1. LiPt2Cu2 in R-3m: r2SCAN phonon-limited resistivity at 300 K along the best direction in r2SCAN 3.14 μΩ cm, ratio of the highest to the lowest resistivity by direction in r2SCAN 7.17, phonon-limited resistivity at 77 K by Ziman's formula in r2SCAN 0.71 μΩ cm, rise of the phonon-limited resistivity with temperature at 300 K in r2SCAN 0.361 % per K, Drude lifetime of the electrons at 300 K in r2SCAN 24.0 fs, plasma energy in r2SCAN 6.81 eV
2. LiSmBi2 in P4/nmm: r2SCAN phonon-limited resistivity at 300 K along the best direction in r2SCAN 22.69 μΩ cm, ratio of the highest to the lowest resistivity by direction in r2SCAN 7.61, phonon-limited resistivity at 77 K by Ziman's formula in r2SCAN 6.71 μΩ cm, rise of the phonon-limited resistivity with temperature at 300 K in r2SCAN 0.346 % per K, Drude lifetime of the electrons at 300 K in r2SCAN 9.1 fs, plasma energy in r2SCAN 4.11 eV
3. Zr2NiAs2 in P63/mmc: r2SCAN phonon-limited resistivity at 300 K along the best direction in r2SCAN 40.24 μΩ cm, ratio of the highest to the lowest resistivity by direction in r2SCAN 1.08, phonon-limited resistivity at 77 K by Ziman's formula in r2SCAN 7.01 μΩ cm, rise of the phonon-limited resistivity with temperature at 300 K in r2SCAN 0.358 % per K, Drude lifetime of the electrons at 300 K 22.2 fs, plasma energy in r2SCAN 2.31 eV
4. MgCuGe in F-43m: r2SCAN phonon-limited resistivity at 300 K along the best direction in r2SCAN 7.70 μΩ cm, ratio of the highest to the lowest resistivity by direction in r2SCAN 1.00, phonon-limited resistivity at 77 K by Ziman's formula in r2SCAN 1.15 μΩ cm, rise of the phonon-limited resistivity with temperature at 300 K in r2SCAN 0.365 % per K, Drude lifetime of the electrons at 300 K in r2SCAN 12.5 fs, plasma energy in r2SCAN 7.12 eV
5. Pt2MoO4 in C2/c: r2SCAN phonon-limited resistivity at 300 K along the best direction in r2SCAN 5.70 μΩ cm, ratio of the highest to the lowest resistivity by direction in r2SCAN 147.34, phonon-limited resistivity at 77 K by Ziman's formula in r2SCAN 1.61 μΩ cm, rise of the phonon-limited resistivity with temperature at 300 K in r2SCAN 0.362 % per K, Drude lifetime of the electrons at 300 K in r2SCAN 32.1 fs, plasma energy in r2SCAN 4.21 eV
6. TaTi₄N₅ in I4/m: r2SCAN phonon-limited resistivity at 300 K along the best direction in r2SCAN 19.97 μΩ cm, ratio of the highest to the lowest resistivity by direction in r2SCAN 1.31, phonon-limited resistivity at 77 K by Ziman's formula in r2SCAN 2.46 μΩ cm, rise of the phonon-limited resistivity with temperature at 300 K in r2SCAN 0.406 % per K, Drude lifetime of the electrons at 300 K in r2SCAN 3.9 fs, plasma energy in r2SCAN 7.26 eV
7. CdAu₅Si in P4/mmm: r2SCAN phonon-limited resistivity at 300 K along the best direction in r2SCAN 11.05 μΩ cm, ratio of the highest to the lowest resistivity by direction in r2SCAN 1.01, phonon-limited resistivity at 77 K by Ziman's formula in r2SCAN 2.41 μΩ cm, rise of the phonon-limited resistivity with temperature at 300 K in r2SCAN 0.345 % per K, Drude lifetime of the electrons at 300 K in r2SCAN 8.0 fs, plasma energy in r2SCAN 7.44 eV
8. PtGe₂ (platinum digermanide) in Pnnm: r2SCAN phonon-limited resistivity at 300 K along the best direction in r2SCAN 18.65 μΩ cm, ratio of the highest to the lowest resistivity by direction in r2SCAN 2.18, phonon-limited resistivity at 77 K by Ziman's formula in r2SCAN 4.93 μΩ cm, rise of the phonon-limited resistivity with temperature at 300 K in r2SCAN 0.356 % per K, Drude lifetime of the electrons at 300 K in r2SCAN 9.4 fs, plasma energy in r2SCAN 4.35 eV
9. Mg₃B₄O in R-3m: r2SCAN phonon-limited resistivity at 300 K along the best direction in r2SCAN 11.09 μΩ cm, ratio of the highest to the lowest resistivity by direction in r2SCAN 156.13, phonon-limited resistivity at 77 K by Ziman's formula in r2SCAN 0.27 μΩ cm, rise of the phonon-limited resistivity with temperature at 300 K in r2SCAN 0.637 % per K, Drude lifetime of the electrons at 300 K in r2SCAN 12.4 fs, plasma energy in r2SCAN 4.88 eV
10. Os₃TiB₈ in P6₃/mmc: r2SCAN phonon-limited resistivity at 300 K along the best direction in r2SCAN 4.14 μΩ cm, ratio of the highest to the lowest resistivity by direction in r2SCAN 14.10, phonon-limited resistivity at 77 K by Ziman's formula in r2SCAN 0.83 μΩ cm, rise of the phonon-limited resistivity with temperature at 300 K 0.497 % per K, Drude lifetime of the electrons at 300 K in r2SCAN 19.7 fs, plasma energy in r2SCAN 4.78 eV
11. PdGaO2 in R-3m: r2SCAN phonon-limited resistivity at 300 K along the best direction in r2SCAN 4.04 μΩ cm, ratio of the highest to the lowest resistivity by direction in r2SCAN 19.43, phonon-limited resistivity at 77 K by Ziman's formula in r2SCAN 0.93 μΩ cm, rise of the phonon-limited resistivity with temperature at 300 K in r2SCAN 0.394 % per K, Drude lifetime of the electrons at 300 K in r2SCAN 54.8 fs, plasma energy in r2SCAN 3.89 eV
12. HgTi₅B₈ in R-3m: r2SCAN phonon-limited resistivity at 300 K along the best direction in r2SCAN 15.66 μΩ cm, ratio of the highest to the lowest resistivity by direction in r2SCAN 3.87, phonon-limited resistivity at 77 K by Ziman's formula in r2SCAN 2.37 μΩ cm, rise of the phonon-limited resistivity with temperature at 300 K in r2SCAN 0.423 % per K, Drude lifetime of the electrons at 300 K in r2SCAN 25.7 fs, plasma energy in r2SCAN 3.03 eV
13. beta1-NiZn in P4/mmm: r2SCAN phonon-limited resistivity at 300 K along the best direction in r2SCAN 2.55 μΩ cm, ratio of the highest to the lowest resistivity by direction in r2SCAN 1.95, phonon-limited resistivity at 77 K by Ziman's formula in r2SCAN 0.59 μΩ cm, rise of the phonon-limited resistivity with temperature at 300 K in r2SCAN 0.361 % per K, Drude lifetime of the electrons at 300 K in r2SCAN 31.0 fs, plasma energy in r2SCAN 6.47 eV
14. Ti₄B₂C₂O in P-6m2: r2SCAN phonon-limited resistivity at 300 K along the best direction in r2SCAN 20.45 μΩ cm
15. Al₂CuNi in Fm-3m: r2SCAN phonon-limited resistivity at 300 K along the best direction in r2SCAN 5.30 μΩ cm, ratio of the highest to the lowest resistivity by direction in r2SCAN 1.00, phonon-limited resistivity at 77 K by Ziman's formula in r2SCAN 0.76 μΩ cm, rise of the phonon-limited resistivity with temperature at 300 K in r2SCAN 0.373 % per K, Drude lifetime of the electrons at 300 K in r2SCAN 17.5 fs, plasma energy in r2SCAN 7.26 eV
16. Zr₂B₂N in P-6m2: r2SCAN phonon-limited resistivity at 300 K along the best direction in r2SCAN 22.29 μΩ cm, ratio of the highest to the lowest resistivity by direction in r2SCAN 1.30, phonon-limited resistivity at 77 K by Ziman's formula 1.84 μΩ cm, rise of the phonon-limited resistivity with temperature at 300 K in r2SCAN 0.461 % per K, Drude lifetime of the electrons at 300 K in r2SCAN 14.2 fs, plasma energy in r2SCAN 3.62 eV